Computed values

| crystal | case | theory | remark | Mo-Cl distance in the transition state (breaking bond) [Å] | magnitude of the transition state's imaginary frequency (rigid slab) [cm-1] | net Bader charge on the adsorbate in the transition state [e] | zero-point correction to the forward barrier [eV] |
|---|---|---|---|---|---|---|---|
| surface reaction MoO₂NCl(ads) → MoO₂N(ads) + Cl(ads) on the Mo/N-terminated (001) plane of β-Mo₂N | - | rev-vdW-DF2 | - | 3.29 | 73 | -2.03 | -0.01 |
| MoOCl₄* → MoOCl₃* + Cl* on Mo(110) precovered with 5.3 Cl/nm² | surface cell area 1.12 nm² | rev-vdW-DF2 | the layer rearranges into a higher form than its reference, and a lower one may exist | 3.14 | 46 | -2.15 | -0.01 |
| fragmentation of adsorbed MoCl₅ into adsorbed MoCl₄ and one chlorine adatom on the Si-terminated (112) face of tetragonal MoSi₂ with silicon predeposited at an areal density of 16.9 atoms/nm² | surface cell area 1.24 nm² | rev-vdW-DF2 | the layer has a lower arrangement that the search missed; the surface itself rearranges; counts from the reactant's rearranged layer; the top may be too high, as its layer is in a higher form than the reactant's | 3.47 | 44 | -1.57 | -0.01 |